{"compound": "hexagonal La2O3", "system": "vanadium-for-lanthanum substitution, charge +1, spin 1/2, about Cs symmetry, nucleus: La with 7 O at 2.32 to 2.73 Å, 3.39 Å from the atom with the most spin", "method": "PBEsol on HSE06 geometries", "remark": "hardly checked against measurements for such a metal; the isotropic part lacks core polarization", "isotropic HFCC for lanthanum-139 [MHz]": 55.2, "b(¹³⁹La) (A∥ = a_iso + 2b) [MHz]": 2.39}